First-principles data

amorphous multicomponent oxide with In, Ga and Zn cations in a mole ratio of 1:2:1, O atom (bonded to 1 In, 2 Ga and 1 Zn; 2.98 Å from the defect) at interstitial H (charge -1; as H on metal; nearest metals Ga at 1.5 Å, Zn at 2.3 Å, Ga at 3.1 Å, Ga at 3.2 Å and Ga at 3.2 Å) by HSE06 on r2SCAN geometries (remark: such values missed their lab check; a learned potential made the glass; usually not the lowest form at this charge) => ¹⁷O C_Q 2.67 MHz
F at a subsurface interstitial site of the Al/Rh-terminated RhAl(110) surface, adsorbate density 10.6 F nm⁻² (8/cell), lowest-energy position of the weakest-bound atom for depths from 2.15 to 4.3 Å, remaining adsorbates on the surface by BEEF-vdW on rescaled rev-vdW-DF2 geometries (remark: the same calculation in rev-vdW-DF2 missed its lab check on pure metals; the layer reconstructs the surface, and other reconstructions may be lower; metastable, as a structure with a displaced host atom lies over 1 eV lower; reference state: metastable, as a structure with another adatom moved lies lower) => energy relative to the adsorbed state F* 4.01 eV
amorphous Ga-Zn oxide (Ga:Zn = 1:2), O atom (of a hydroxyl; neighbours Ga at 1.90 Å (which has 4 O), Zn at 2.04 Å (4 O), Zn at 2.26 Å (5 O); H at 1.011 Å; 1.01 Å from the defect) at interstitial H (charge +1; as a hydroxyl; nearest metals Zn at 2.3 Å, Zn at 2.5 Å, Ga at 2.6 Å, Zn at 2.8 Å and Zn at 2.9 Å) by DFT-r2SCAN (remark: not checked against measurements; a learned potential made the glass; without the cell's charged background, about 0.2 eV higher per unit of positive charge; with the core hole its sign may differ) => initial-state O 1s core-level shift (CLS) from the mean O binding energy in the defect-free film 0.66 eV, initial-state O 1s core-level shift (CLS) from the same atom's binding energy in the pristine structure 1.07 eV
Mo in Im-3m, #229, randomly distributed substitutional Mn on Mo sites, defect-to-lattice-site ratio 12.0:100, initial spin moments aligned parallel, no thermal displacements, directional average by r2SCAN + Kubo-Greenwood on PBEsol geometries (remark: functionals differ widely on it; from only two cells; some moments ended antiparallel, which may not be the lowest order; this functional tends to overestimate metals' moments) => spin-resolved residual resistivity for spin aligned with the starting magnetization 100 uOhm cm, residual electrical resistivity of the down-spin subband alone (initial moments taken as spin up) 34 uOhm cm
HfZrO4 in Pc, #7, W on the Hf site complexed with Y on the Zr site, ordered phase of the alloy, minimum-energy defect configuration at each q by DFT-HSE06 (remark: the supercell may bias an open shell's anisotropy; it may have changed its form; not checked against measurements) => (0/-1) charge transition level above the VBM at +2% biaxial strain in the (001) plane 3.733 eV
hexagonal GaN, Ca on the Ga site complexed with a Ga vacancy defect, overall spin moment 0 μB when the defect charge is 0, 1 μB when it is -1 by HISS + one-dimensional multiphonon theory with HSE06 coupling (remark: a lower electronic state was found; from an extrapolated curve; other routes probably dominate; such values missed their lab check badly, and real capture can be far faster) => direct multiphonon hole capture cross-section at room temperature, charge state -1 5.8e-17 cm²
amorphous multicomponent oxide with In, Ga and Zn cations in a mole ratio of 1:3:2, O atom (bonded to 1 In, 1 Ga and 2 Zn at 1.86 to 2.24 Å), undefected host, quenched structure no. 6 by DFT-r2SCAN (remark: such values missed their lab check; a learned potential made the glass) => ¹⁷O C_Q 2.29 MHz, EFG asymmetry parameter η 0.65
gas-phase protolysis Pt(CH3)3Cp + CH3OH → Pt(CH3O)(CH3)3 + CpH by PBE0-D3(BJ)//ωB97X-D3(BJ) (remark: the same calculation in ωB97M-V missed its lab check on activation energies; the saddle lies below the separated products) => ΔH‡ (298 K, singlet path, vs. separated reactants) 80.0 kJ mol⁻¹